Calculated properties

When the reaction [C7H17NO2Si]H* + MoCl5 → [C7H17NO2Si]MoCl4* + HCl at a full inhibitor layer of (3-aminopropyl)triethoxysilane (bound by APTES + H* → SiC7H18NO2* + C2H6O; 1.4 per nm²), less one molecule per cell, on amorphous SiO₂ with 4.1 OH/nm² (A = 1.45 nm² per cell) is calculated with optB88-vdW//r2SCAN+rVV10 (remark: not checked against measurements; one patch of a glass that a learned potential made; the slab has a lower form), the reaction energy from the separated reactants to the adsorbed products is -0.61 eV.

When the reaction Hf(OtBu)4 → Hf(OtBu)3* + OtBu* (Hf(OtBu)4 = tetrakis(tert-butoxo)hafnium) at a full inhibitor layer of butanal (bound by butanal → C4H7O* + ½ H2; 4.0 per nm²), less one molecule per cell, on W(110) (clean surface) (A = 1.48 nm² per cell) is calculated with rev-vdW-DF2//r2SCAN+rVV10 (remark: not checked against measurements), the reaction energy from the separated reactants to the adsorbed products is 0.49 eV.

When SiHCl₂_ads → SiCl₂_ads + H_ads on silicon-terminated NbSi₂(101̄2) is calculated with RPBE//rev-vdW-DF2 (remark: not checked against measurements), the surface reaction energy ΔE, each adsorbate in its own cell is -0.26 eV.

When SiO_ads → O_ads + Si_ads on the (0001) surface of ruthenium is calculated with rev-vdW-DF2 (remark: not checked against measurements), the surface reaction energy ΔE, each adsorbate in its own cell is -0.41 eV.

When the reaction TiI4* + SiCl3* → TiI3* + SiCl3I* on Si-terminated C54-TiSi2(111) is calculated with RPBE//rev-vdW-DF2 (remark: this method puts whole depositions too far uphill), the surface reaction energy ΔE, each adsorbate in its own cell is 0.07 eV.

When the reaction cyclo[CH2CH2CH2CHCH2CH2CHCH]* → cod* + H* on Si-terminated IrSi(011) (axes b < a < c) (cod: 1,5-cyclooctadiene) is calculated with RPBE//rev-vdW-DF2 (remark: not checked against measurements), the surface reaction energy ΔE, each adsorbate in its own cell is 0.63 eV.

When the reaction O-H* + O-WCl4* → (O)2WCl3* + HCl (later ligand exchange; following O-H* + WCl5 → O-WCl4* + HCl; the grafted W is bonded to one O of the surface) on hydroxylated (0001) surface of α-Al₂O₃ with a bridging OH density of 15.3 nm⁻² (A = 1.37 nm² per surface cell) is calculated with HSE06-D3(BJ)//r2SCAN+rVV10 (remark: not checked against measurements), the energy of reaction to the separated products is 0.65 eV, the reaction energy to the separated products at the best site found is 0.49 eV, the reaction energy, final state = products on the surface before desorption is 0.17 eV and the desorption energy of the volatile product is 0.48 eV.

When the reaction O-H* + Hf(OtBu)4 → O-Hf(OtBu)3* + tBuOH (Hf(OtBu)4 = tetrakis(tert-butoxo)hafnium) at a full inhibitor layer of butylphosphonic acid (bound by BuPO3H2 + OH* → PC4H10O3* + H2O; 3.3 per nm²), less one molecule per cell, on amorphous HfO₂ with 6.7 OH/nm² (A = 1.19 nm² per cell) is calculated with r2SCAN+rVV10 (remark: not checked against measurements; a surface atom is drawn up, over an unknown barrier; one patch of a glass that a learned potential made; the separated products may be too high), the reaction energy including product desorption, relative to the separated reactants is 0.19 eV.

When the surface reaction CH₃CH(ads) + O(ads) → CH₂CH(ads) + OH(ads) on Rh(211) is calculated with rev-vdW-DF2 (remark: not checked against measurements), the surface reaction energy ΔE, each adsorbate in its own cell is -0.34 eV.

When the etch step (*Si)3SiF + H(g) → (*Si)2SiHF + *Si• (H• breaking the Si-Si back bond) on (111) surface of silicon with one F atop every top-layer Si atom (surface area of 1.15 nm² per cell) is calculated with HSE06-D3(BJ)//r2SCAN+rVV10 with a ωB97M-V cluster correction (remark: not checked against measurements; its electronic state is in doubt), the E(product) − E(separated reactants) is -0.89 eV.

When the reaction Cu(acac)* + H* → Cu* + Hacac* on Cu(111) (Hacac: acetylacetone (enol), acac: acetylacetonate) is calculated with r2SCAN+rVV10//rev-vdW-DF2 (remark: this method puts whole depositions too far uphill), the surface reaction energy ΔE, each adsorbate in its own cell is 0.80 eV.

When the reaction Ga-O + HF → Ga-F + H-O of one molecule with one Ga-O bond in non-crystalline InGaZnO₄ (single 1.84 Å bond picked for low TS energy, attacked Ga 4-fold coordinated by O, leaving O 3-fold coordinated by Ga with its other bonds at 114° and 152° to this one) is calculated with r2SCAN on r2SCAN+rVV10 geometries (remark: the same calculation in r2SCAN+rVV10 missed its lab check on reaction energies; a learned potential made the glass; other bonds change too; the search is unsure in glasses with a metal; the molecule falls apart with no barrier; the attacked bond doesn't fully break), the reaction energy relative to the gas-phase molecule and the pristine glass (negative = exothermic) is -0.65 eV.

When the surface step HI* + O* → OH* + I* over Co/Si-terminated CoSi(100) is calculated with r2SCAN+rVV10//rev-vdW-DF2 (remark: not checked against measurements; the energy of spin polarization is rev-vdW-DF2's; the slab's lower magnetic state isn't used), the surface reaction energy ΔE, each adsorbate in its own cell is -1.37 eV.

We ran rev-vdW-DF2 on the reaction AlH3(N(CH3)3)* → AlH3* + N(CH3)3* on Al/Ni-terminated NiAl(110) (remark: this method puts whole depositions too far uphill) and found that its surface reaction energy ΔE, each adsorbate in its own cell is 0.21 eV.

When the dissociation of adsorbed SiH₃Cl into adsorbed SiH₂Cl and H on Mo/Si-terminated tetragonal MoSi₂(110) is calculated with r2SCAN+rVV10//rev-vdW-DF2 (remark: not checked against measurements), the surface reaction energy ΔE, each adsorbate in its own cell is 0.14 eV.

We ran optB88-vdW//rev-vdW-DF2 on the reaction Rh(acac)2* → Rh(CH3C(O)CC(CH3)O)(acac)* + H* on Al/Rh-terminated RhAl(110) (acac: acetylacetonate) (remark: this method puts whole depositions too far uphill) and found that its surface reaction energy ΔE, each adsorbate in its own cell is -0.42 eV.